Crystal  Space group  Case  Functional  Ionization potential [eV]
NiSb2O4  P42/mbc  (210) surface, ending in SbO2 (out of Ni2Sb2O4) over SbO2, SbO (out of SbO2), O, Ni2Sb2, O, O, 2 O (out of SbO2), 2 O (out of SbO2), Ni2Sb2O2 (out of Ni2Sb2O4) and SbO2, from the bulk band edges  HSE06  7.16
LaMnN$_2$(100)  No. 59  LaMnN$_2$ termination above LaMnN$_2$, from the bulk band edges  r²SCAN  2.82
monoclinic C2H5AgN2O5  P21/c, no. 14  (010) surface, outermost layer Ag, subsurface O, from the bulk band edges  HSE06  6.12
Cs$_4$Zn$_3$F$_{10}$(111)  No. 64  CsF$_2$ termination above CsF, from the bulk band edges  r²SCAN  6.20